Computed values

the aqueous cleavage of the Si-N bond of SiCl(OH)2-NHSiH3 (a cluster model of nitride with leftover Cl) by HF2⁻ with NH4⁺, 3 further explicit waters, etchant at 1 mol/L, its parts already together, associative path; ωB97M-V/C-PCM//B3LYP-D4 (remark: this method missed its lab check; the change with temperature is unreliable; ωB97M-V's Si-N barriers are far below those from measured etch rates); decadic logarithm of the Eyring–Polanyi rate per bond in s⁻¹ at 80 °C with the pre-formed etchant complex at 1 mol dm⁻³ 5.6
amorphous InGaZnO_x (In/Ga/Zn molar ratio 1/2/1), O atom (bonded to 1 In and 2 Ga; 2.63 Å from the defect) at an O vacancy (charge 0; the missing O was bonded to 1 In and 3 Ga; nearest metals Ga at 1.4 Å, In at 2.0 Å, Ga at 2.3 Å, Ga at 2.6 Å and Ga at 3.5 Å); LAK on r2SCAN geometries (remark: such values missed their lab check; a learned potential made the glass); C_Q(¹⁷O) -4.42 MHz
amorphous In-Zn oxide (In:Zn = 2:1), In atom (bonded to 5 O at 2.07 to 2.30 Å), defect-free, quenched sample 4; r²SCAN (remark: such values missed their lab check, which had only other elements; a learned potential made the glass); indium-115 quadrupolar coupling C_Q 102 MHz; asymmetry parameter of the nuclear quadrupole interaction 0.43
aqueous cleavage of the Si-O bond of Si-OH at a bridgehead of the cage Si(OSiH2O)3SiH (a cluster model of SiO2) by OH⁻, 3 extra explicit H2O, [etchant] = 1 M, associative pathway; ωB97M-V/SMD//B3LYP-D4 (remark: this method missed its lab check); maximum Gibbs energy rise from the reactants or any minimum to a later transition state at 25 °C 69.5 kJ/mol; log10(k_Eyring/s⁻¹) per bond at 25 °C with 1 mol/L etchant 0.6; log_10 of the second-order transition-state theory rate constant per bond in M⁻¹ s⁻¹ (25 °C, dilute limit) 3.7
the reaction SiHCl3* → SiCl3* + H* on Si-terminated IrSi(011) (axes b < a < c) precovered with 19.1 Ir per nm², 1.57 nm² cell; harmonic transition-state theory on RPBE//rev-vdW-DF2 (remark: the surface itself rearranges; it may split as it lands; may be too fast, as any rise to the separated fragments isn't counted; further bonds break past the saddle; the reactant is unbound in this method, so this means little); log10(k1/s⁻¹), forward step, T = 200 °C 9.5; log10(k1/s⁻¹), forward step, T = 300 °C 10.0; log10(k1/s⁻¹), forward step, T = 400 °C 10.3
cubic Mo3Si [No. 223], palladium diffusion via vacancies, substituting for Mo, as a complex with a vacant Mo site; PBEsol on r2SCAN geometries (remark: the same calculation in r2SCAN missed its lab check; an upper bound); Q at fixed vacancy concentration 1.94 eV
amorphous In-Ga-O with In:Ga = 2:1, In atom (neighbours O at 2.11, 2.16, 2.32, 2.33 and 2.38 Å; H at 1.85 Å; nearest metal In at 3.28 Å; 1.85 Å from the defect) at interstitial H (charge -1; as H on metal; nearest metals In at 1.8 Å, In at 2.0 Å, In at 2.1 Å, Ga at 3.2 Å and In at 3.5 Å); HSE06 ΔSCF on r2SCAN geometries (remark: not checked against measurements; a learned potential made the glass; usually not the lowest form at this charge; without the cell's charged background, about 0.2 eV higher per unit of positive charge); In 3d core-level binding energy shift relative to the In average in the defect-free film 0.09 eV
decomposition of surface-bound Ni(CH2CHCH2)2 to surface-bound Ni(CH2CHCH2) and CH2CHCH2 on aluminum-terminated Ni2Al3(10-11); r2SCAN+rVV10//rev-vdW-DF2 (remark: the same calculation in rev-vdW-DF2 missed its lab check); activation barrier relative to the adsorbed reactant 0.25 eV; transition-state level on the energy profile, with the gas-phase reactant as zero -3.20 eV
ZrHfO4 [No. 7], complex formed by the oxygen self-interstitial and hafnium-site tungsten (O(i)–W(Hf)), polar orthorhombic phase, Hf and Zr in alternate (001) planes, charge -2, spin 1, about C1 symmetry, nucleus: Hf with 7 O at 2.04 to 2.25 Å, 3.59 Å from the atom with the most spin; DD-PBE0 on HSE06 geometries; ∫(ρ↑ − ρ↓) dV over the atom's Voronoi cell 0.003 electrons
2H-WS2 [P63/mmc], interstitial H, net spin 0 μB at charge +1 and 1 μB at charge 0, in a metastable form at charge +1; DD-r2SCAN + one-dimensional multiphonon theory with HSE06 coupling (remark: one vibration describes it poorly; such values missed their lab check badly, and real capture can be far faster); direct non-radiative multiphonon capture cross-section for holes at room temperature, defect initially in charge state 0 1.1e-15 cm²
cubic Pt [No. 225], O interstitial at the 60° 1/2⟨110⟩ dislocation, b = 1/2⟨110⟩, line direction ⟨110⟩, slip plane (111), defect spacing of 8.3 Å along the line; GGA-PBEsol; O nearest-neighbour distance in bulk 1.97 Å; Lowdin charge of O, bulk -0.63 e
m-ZrO2, zirconium-site technetium (Tc(Zr)), spin state with total moment 1 μB for defect charge +2 and 2 μB for defect charge +1; DD-r2SCAN + one-dimensional multiphonon theory with HSE06 coupling (remark: the host also self-traps holes; such values missed their lab check badly, and real capture can be far faster); direct non-radiative multiphonon capture cross-section for holes at room temperature, defect initially in charge state +1 1.8e-18 cm²
wurtzite GaN, complex formed by hydrogen at an interstitial site and gallium-site calcium (H(i)–Ca(Ga)), charge +1, spin 1/2, about C1 symmetry, nucleus: Ga with 4 N at 1.92 to 1.96 Å, 1.96 Å from the atom with the most spin; r2SCAN on HSE06 geometries (remark: the isotropic part lacks core polarization; in a test radical the isotropic part was over 25% off the all-electron value); isotropic hf interaction constant a of ⁶⁹Ga -93.4 MHz; axial hyperfine coupling constant b of ⁶⁹Ga (with A∥ = a + 2b) 2.65 MHz
Si dangling bond with two Si back bonds and one O back bond near the Si(001)/HfSiO4 interface after F addition, top interface HfSiO4/Si(001), no. 1, 0.7 Å on the Si side; HSE (remark: one site in one model; shallow levels aren't counted; a lower structure may be missing); most stable charge state over the full Si bandgap 0.00 e
short-circuited IrO2(100)/Hf0.5Zr0.5O2(001)/IrO2(100) capacitor with a polar Pca2_1 film and O-terminated electrodes, 8 cation planes thick, ordered alloy, rutile IrO2 strained to fit the film, abrupt single-domain model, polarization counted from cubic fluorite, with 1/2 N added for each outermost cation at its top interface; LDA on r2SCAN+rVV10 geometries (remark: not checked against measurements; an electrode reconstructed); up-minus-down polarization difference in n-type SBH, averaged over both electrodes 0.80 eV; energy difference between the two polarisation directions (upward minus downward) -0.25 J/m^2
wurtzite BeO, oxygen-site fluorine (F(O)), total magnetization (μB): 1 for q = -2, 0 for q = -3, metastable minimum for q = -2; r²SCAN (remark: it has rearranged away from the named sites; one charge is never the lowest (negative U); this method missed its lab check); (2-/3-) thermodynamic transition level above the valence band edge 7.61 eV; (2-/3-) thermodynamic transition level below the conduction band edge 0.95 eV
β-Si3N4(0001) surface with 6.0 Si-H and 6.0 NH groups per nm², etch step (*N)2(*NH)SiH + H2O(g) → (*N)(*NH)SiH(OH) + *NH (H2O breaking the Si-N back bond (to *N)), in-plane cell area of 1.50 nm²; HSE06-D3(BJ)//r2SCAN+rVV10 (remark: not checked against measurements); energy of adsorption before reaction (negative = favourable) -0.38 eV; energy of reaction (infinitely separated reactants to product) 0.63 eV; reaction energy at the most favourable site found (product relative to separated reactants) -0.06 eV
breaking by OH⁻ in the presence of N(CH3)4⁺, in water, of the Si-Si bond of an edge SiH2-Si on a ten-atom silicon cage capped with H (a (100)-face cluster model of silicon), associative reaction path, 1 M etchant as a preformed complex, 3 added explicit waters; PBE0-D3(BJ)/SMD//B3LYP-D4 (remark: this method missed its lab check; the change with temperature is unreliable); decadic logarithm of the Eyring–Polanyi rate per bond in s⁻¹ at 80 °C with the pre-formed etchant complex at 1 mol dm⁻³ 4.6
reaction ScCp3* → Sc(cyclo[CCHCHCHCH])Cp2* + H* on Al/Sc-terminated Al3Sc(111) precovered with 3.4 C2H5 per nm², A = 2.03 nm²; harmonic transition-state theory on r2SCAN+rVV10//rev-vdW-DF2 (remark: the same calculation in rev-vdW-DF2 missed its lab check on clean surfaces' barriers; the layer rearranges into a higher form than its reference, and a lower one may exist; the surface itself rearranges; may be too fast, as any rise to the separated fragments isn't counted); log10(k1/s⁻¹), forward step, T = 200 °C 4.6; log10(k1/s⁻¹), forward step, T = 300 °C 6.1; log10(k1/s⁻¹), forward step, T = 400 °C 7.1
gaseous Et2O, name: diethyl ether; G0W0@ωB97X-D3(BJ)//ωB97X-D3(BJ) (remark: not checked against measurements); electron binding energy of occupied level 11, numbered downward from the highest with degenerate levels taken together 20.2 eV; electron binding energy of occupied level 12, numbered downward from the highest with degenerate levels taken together 20.6 eV; electron binding energy of occupied level 13, numbered downward from the highest with degenerate levels taken together 23.6 eV; electron binding energy of occupied level 14, numbered downward from the highest with degenerate levels taken together 24.9 eV; electron binding energy of occupied level 15, numbered downward from the highest with degenerate levels taken together 31.7 eV
protolytic elimination of HF from HfH2F2 + H2 to form HfH3F in the gas phase; r2SCAN-D4//ωB97X-D3(BJ) (remark: the same calculation in ωB97M-V missed its lab check on transition metals' reaction enthalpies); heat of reaction ΔH at 298 K 243.8 kJ/mol
wurtzite ZnO [No. 186], complex formed by an oxygen vacancy and zinc-site silver (V(O)–Ag(Zn)), spin state with total moment 0 μB for defect charge +1 and 1 μB for defect charge 0; HISS (remark: one charge is never the lowest (negative U); this method missed its lab check); (+/0) thermodynamic transition level above the valence band edge 2.39 eV; (+/0) thermodynamic transition level below the conduction band edge 1.08 eV
cubic NbN [No. 225], relaxed [111] tensile loading at a fixed hydrostatic pressure of −2 GPa, stress and strain measured from equilibrium at that pressure; r²SCAN (remark: in r2SCAN the structure is unstable, or nearly so, even before it's strained); lateral strain normal to both the tensile axis and [1-10] at 15% elongation -5.3 %; lateral strain normal to both the tensile axis and [1-10] at 17.5% elongation -5.9 %; lateral strain normal to both the tensile axis and [1-10] at 20% elongation -6.4 %; lateral strain normal to both the tensile axis and [1-10] at 22.5% elongation -6.8 %; lateral strain normal to both the tensile axis and [1-10] at 25% elongation -7.2 %; lateral strain normal to both the tensile axis and [1-10] at 27.5% elongation -7.5 %
cubic HfN [No. 225], (111) cleavage, cleaved between atomic layers 1.31 Å apart, one surface N-terminated and the other Hf-terminated; r²SCAN (remark: not checked against measurements; r2SCAN probably overstates the clean faces' magnetism); relaxed work of separation W_sep in the 1×1 surface cell (both surfaces combined) 5.37 J/m^2; sum of the unrelaxed surface energies of the two cleavage faces (γ1 + γ2) 9.35 J/m^2; peak tensile stress in unrelaxed cleavage 56.5 GPa; critical opening δc at peak cohesive stress 0.72 Å; rigid decohesion energy per bond crossing the cleavage plane 1.72 eV